hexagonal titanium diboride, at 4 GPa / PBE (remark: without LO-TO splitting) / highest phonon wavenumber at q = 0 (without LO–TO splitting) 898 cm⁻¹
Ca2OsO4 (space group Cmce, No. 64) / LDA (remark: doubtful) / ΔEf -2.65 eV per atom
ZrSi5C4Ge2 (space group R3) / MACE-MPA-0 (machine-learned potential) / ΔEf 0.10 eV per atom
CdScInO4 (space group R3m) / r2SCAN / directional harmonic mean hole mass ⟨1/mh*⟩⁻¹ 2.298 m₀
Cs3RbClI3 (space group R-3m, No. 166), -2% biaxial strain in the (10-10) plane / HSE06@PBE / calculated bandgap 4.70 eV
PtNiGe2 (space group P21/m) / vdW-DF-cx / ΔEf -0.34 eV per atom
hexagonal GST147 (space group P-3m1, No. 164) / GLLB-SC / calculated bandgap 0.33 eV; vs experimental value: GeSb4Te7 (amorphous): optical gap 0.5 eV (film, optical transmission)
Zn2SnGeO6 (space group R3) / HSE06@PBE / calculated minimum direct band gap 3.245 eV